Computed values

Formula, Symmetry, Case, Method, Remark, Result
zinc-blende InP, F-43m, +2% biaxial strain in the (001) plane, GFN1-xTB (tight binding), -, lowest zone-center optical phonon frequency (negative if imaginary) 322.2 cm^-1
La2AgGaSb4, P-4m2, -, PET-OMAD-S (machine-learned potential), doubtful: it relaxed to a cell whose proportions differ from the given one's by over 8%, arithmetic mean of the Voigt and Reuss shear moduli 16.03 GPa; Hill-averaged Young's modulus 44.10 GPa; elastic stiffness constant C11 82.83 GPa; elastic stiffness constant C12 57.96 GPa; elastic stiffness constant C13 45.95 GPa; elastic stiffness constant C33 70.50 GPa
Ru2Si, Pnma, ε_biax = +1% in the (100) plane, PET-OMat-S (machine-learned potential), -, E(ε) − E(0) 3.286 meV atom⁻¹; avg. in-plane stress (+ = tension) 3.990 GPa
WAlN2, P3m1, -, PBEsol, -, density of states within about 0.2 eV of the Fermi energy 0.679 states/eV per atom; average electron speed at the Fermi level 2.406 10⁵ m/s
InGa2P3, C222, -, PBEsol, doubtful, formation energy per atom -0.3 eV per atom
IrCoNi2Si4, Pm, "(001) in-plane biaxial strain of +3%, no out-of-plane cell relaxation", MACE-MPA-0 (machine-learned potential), -, E(ε) − E(0) 25.80 meV atom⁻¹; avg. in-plane stress (+ = tension) 10.02 GPa
LaAuAl3, I4mm, -, r2SCAN+rVV10, -, density of states within about 0.2 eV of the Fermi energy 0.237 states/eV per atom
MgPbSSe, R3m, -, LDA, -, θD from elastic constants 278.6 K